Simulation summary

We ran transition-state theory on r2SCAN+rVV10 on the reaction Ru(EtCp)2 → C14H17Ru* + H* (by C-H scission; Ru(EtCp)2 = bis(ethylcyclopentadienyl)ruthenium) at a full inhibitor layer of CF3COOH (bound by CF3COOH → C2O2F3* + ½ H2; 6.3 per nm²) on clean ruthenium (0001) surface (1.57 nm² supercell, gas pressure 10 Pa) (remark: not checked against measurements; from a constrained structure, not a true saddle; the inhibitors move aside, over an unknown barrier; with estimated vibrations) and found that its Arrhenius activation energy referenced to the adsorbed state at 250 °C is 3.93 eV, its log10(ν / s⁻¹) of the reaction out of the adsorbed state at 250 °C is 12.8, its log10 of the forward rate constant from the adsorbed state (s⁻¹) at 250 °C is -25.0 and its log10 of the reaction probability per impingement at T = 250 °C is -36.2.

We ran r2SCAN+rVV10 on (1-ethyl-1,4-cyclohexadiene)(ethylbenzene)ruthenium adsorbed on AlN(0001), with NH2 on three in four of the top Al atoms and NH3 on the rest (1.00 nm² cell) (remark: not checked against measurements; crowded by its periodic images; the polar slab has an unscreened field) and found that its ΔE_ads for the molecularly adsorbed state (negative = stable) is -0.91 eV.

When the isolated neutral Se–Se diatomic system (lowest-lying state found, measured from the free-atom dissociation limit) is calculated with scalar-relativistic ωB97M-V (remark: not checked against measurements), the interatomic potential energy U(r) at r = 1.2 Å is 56.14 eV, the interatomic potential energy U(r) at r = 1.3 Å is 35.46 eV, the interatomic potential energy U(r) at r = 1.4 Å is 21.45 eV, the interatomic potential energy U(r) at r = 1.5 Å is 12.04 eV, the interatomic potential energy U(r) at r = 1.6 Å is 5.812 eV and the interatomic potential energy U(r) at r = 1.8 Å is -0.732 eV.

When a C atom (in C4H10Al; bonded to 3 H and C; one of 2 alike) of reacted AlEt3 (split into C4H10AlCl (with Cl from the slab, with no bond to the surface) and C2H5 (on Si)) on chlorine-passivated Si(100)-2×1 surface with a single Cl on every dimer atom (surface coverage 0.85 nm⁻²) is calculated with PBEsol ΔSCF on r2SCAN+rVV10 geometries (remark: not checked against measurements; other products may be lower), the ΔBE(C 1s) vs. C bonded to 3 H and C in AlEt3(g) is -0.94 eV.

When the Σ13 (431)[-111] symmetric tilt grain boundary in rock-salt TiN is calculated with PBEsol + Landauer transport (remark: the same calculation in r2SCAN missed its lab check on pure metals' clean boundaries), the area-specific resistance is 0.939 fΩ m², the R̄ is 54.4 % and the Landauer–Büttiker conductance per unit area is 0.5793 ×10¹⁵ S/m².

When the reaction [C5H7O2]* + Mo(CO)6 → [C5H7O2]Mo(CO)5* + CO at a full inhibitor layer of acetylacetone (enol) (bound by Hacac + OH* → C5H7O2* + H2O; 3.6 per nm²), less one molecule per cell, on amorphous Al2O3 with 7.2 OH per nm² (1.11 nm² cell) is calculated with HSE06-D3(BJ)//r2SCAN+rVV10 (remark: not checked against measurements; one patch of a glass that a learned potential made; the slab has a lower form), the ΔE‡ relative to the separated reactants is 0.76 eV, the energy barrier with respect to the adsorbed state is 1.29 eV, the final-state energy with products adsorbed, relative to reactants at infinite separation is 0.27 eV and the overall energy change of reaction from isolated reactants to isolated products is 0.39 eV.

When the reaction [C4H10O2Si]H* + Hf(NMe2)4 → [C4H10O2Si]Hf(NMe2)3* + HNMe2 (Hf(NMe2)4 = tetrakis(dimethylamido)hafnium) at a full inhibitor layer of butyltrihydroxysilane (bound by Si(nBu)(OH)3 + H* → SiC4H11O2* + H2O; 2.8 per nm²) on amorphous SiO₂ film surface with an areal OH density of 4.1/nm² (1.45 nm² supercell, gas pressure 10 Pa) is calculated with transition-state theory on rev-vdW-DF2//r2SCAN+rVV10 (remark: not checked against measurements; an upper limit; one patch of a glass that a learned potential made; the slab has a lower form; with estimated vibrations), the Arrhenius activation energy for desorption of the gaseous product at 250 °C is 0.44 eV, the log10 of the rate coefficient for desorption of the gaseous product in s⁻¹ at 250 °C is 12.5 and the log10 of the reaction probability per impingement at T = 250 °C is 0.0.

We ran HSE06 on polar Pca2₁ HfO₂ containing Ni on 3.12% of cation sites together with compensating O-site vacancies on 1.56% of O sites (fully relaxed, single Hf₃₁NiO₆₃ SQS) and found that its orientationally averaged static dielectric constant, clamped cell is 20.5, its static dielectric tensor component ε11 at fixed strain, with 1 along the long axis a is 18.2, its ε22^S (static) is 21.8 and its clamped static relative permittivity along the polar axis c is 21.4.